Simulation summary

1. Ag₂YbLiSb₂ in No. 164, -1.5% (0001) biaxial strain: r²SCAN out-of-plane strain ε⊥ for the (0001) orientation 1.450 %
2. SnIn₂AgAu₂ in No. 160, -1.2% (0001) biaxial strain: r²SCAN out-of-plane strain ε⊥ for the (0001) orientation 1.494 %